DFT results

Compound, Symmetry, System, Theory, Mean radial shift ⟨Δr⟩ of the defect's first neighbours (negative if inward) [Å], max. displacement of host atoms [Å]
CuInSn2, "P4/mmm, no. 123", "neutral Sn_Cu center, 32-site supercell", r2SCAN, 0.149, 0.232
La4GePTe2, P2/m, "neutral La vacancy (next to 1 Ge, 2 P and 3 Te), 32-atom cell", r2SCAN, 0.095, 0.200
Ir3PtNi4Si8, "Pm, no. 6", "neutral V_Ni center (site 2 of 4), 32-site supercell", r2SCAN, -0.023, 0.144
Hf2TaNb3C6, "P-3m1, no. 164", "neutral V_Nb center (site 2 of 2), 48-site supercell", r2SCAN, 0.044, 0.081
MgMn6P4, P-6m2, "neutral Mg-on-P antisite (6-fold site), 33-atom cell", r2SCAN, 0.163, 0.223
Zr2TiPtSi4, "Pm, no. 6", "neutral V_Pt center, 32-site supercell", r2SCAN, -0.168, 1.735
MgTiZn6, "P4/mmm, no. 123", "neutral Zn_Mg center, 32-site supercell", r2SCAN, -0.042, 0.050
Cs2PdI2Br4, "I4/mmm, no. 139", "neutral V_Cs center, 36-site supercell", r2SCAN, 0.106, 0.295
MgNiO3, "R-3, no. 148", "neutral V_Ni center, 40-site supercell", r2SCAN, 0.165, 0.221
GaAlBN3, "Cc, no. 9", "neutral V_Al center, 36-site supercell", HSE06, 0.170, 0.209
Ca2Pd6Sn, "P-3, no. 147", "neutral V_Pd center, 27-site supercell", r2SCAN, -0.030, 0.134
Pd5AgSn3, P63/mcm, "neutral Sn vacancy, 36-atom cell", r2SCAN, -0.174, 1.373
GeBrAt, "P3m1, no. 156", "neutral At_Br center, 27-site supercell", r2SCAN+rVV10, 0.033, 0.034
KNaS, "P4/nmm, no. 129", "neutral V_K center, 24-site supercell", r2SCAN, -0.002, 0.152
Sr2Pt4CuAl3, "P-4m2, no. 115", "neutral V_Al center (4-fold site), 30-site supercell", r2SCAN, 0.136, 0.178
Nb5Ge2Sb, "I4/mcm, no. 140", "neutral V_Nb center (4-fold site), 32-site supercell", r2SCAN, -0.185, 0.185
CdSnSe2, P-1, "neutral Cd-on-Sn antisite (site 2 of 2), 24-atom cell", r2SCAN, -0.075, 0.115
PtPdAgAl, "P4mm, no. 99", "neutral Pd_Ag center, 32-site supercell", r2SCAN, -0.018, 0.022
ZrTi2VN4, "F222, no. 22", "neutral Vac_Ti center (site 2 of 2), 32-site supercell", r2SCAN, 0.124, 0.173
La5Ge2Te, "Fmmm, no. 69", "neutral V_Ge center, 32-site supercell", PBEsol, -0.005, 0.100
AgCu8In3, "P3m1, no. 156", "neutral V_In center (next to 12 Cu and 4 In), 36-site supercell", r2SCAN, -0.054, 0.309
Sr3Pt4Zn4, "I-42m, no. 121", "neutral V_Pt center, 33-site supercell", r2SCAN, 0.033, 0.485
Rh4CuZn3, "I4/mmm, no. 139", "neutral Rh_Cu center, 32-site supercell", r2SCAN, 0.044, 0.080
Ag2SnSbTe4, "P2/m, no. 10", "neutral Sn_Sb center, 32-site supercell", r2SCAN, 0.018, 0.032